Computed values

Hf2TaIrO8 (Cmm2, orthorhombic) by PBEsol => transverse speed of sound in a polycrystal 2.852 km/s, elastic Debye temperature 419.0 K
ordered BaSi0.5Ge0.5O3 (P2_1, monoclinic) by MACE-MPA-0 (machine-learned potential) => transverse speed of sound in a polycrystal 2.407 km/s, elastic Debye temperature 308.7 K
ordered Li2SiSe0.5S2.5 (P1, triclinic) by SevenNet-l3i5 (machine-learned potential) => transverse speed of sound in a polycrystal 2.553 km/s, elastic Debye temperature 308.6 K
Cd3Hg3Se2TeS3 (Cm) by PET-OMAD-S (machine-learned potential) => transverse speed of sound in a polycrystal 1.457 km/s, elastic Debye temperature 161.9 K
Bi2In2S5O (P1, triclinic) by MACE-MPA-0 (machine-learned potential) => transverse speed of sound in a polycrystal 1.606 km/s, elastic Debye temperature 186.9 K
ZrCoNiSi2 (I-4m2, tetragonal) by HSE06 => transverse speed of sound in a polycrystal 4.013 km/s, elastic Debye temperature 554.7 K
ordered KLi2P0.5Sb0.5 (Pmm2, orthorhombic) by PBEsol+D4 => transverse speed of sound in a polycrystal 2.410 km/s, elastic Debye temperature 277.5 K
ordered MgTe0.75Se0.25 (P-43m, cubic) by r2SCAN => transverse speed of sound in a polycrystal 2.004 km/s, elastic Debye temperature 211.7 K
OsPSb (Pmn2_1, orthorhombic) by PBEsol => transverse speed of sound in a polycrystal 3.314 km/s, elastic Debye temperature 418.6 K
Sr2CaMoO6 (C2/m, monoclinic) by PBEsol => transverse speed of sound in a polycrystal 3.176 km/s, elastic Debye temperature 443.7 K
B2NP (P-4m2, tetragonal) by PBEsol => transverse speed of sound in a polycrystal 8.079 km/s, elastic Debye temperature 1294 K
Na5LiCl3Br3 (P1, triclinic) by PET-OMAD-S (machine-learned potential) => transverse speed of sound in a polycrystal 1.128 km/s, elastic Debye temperature 122.5 K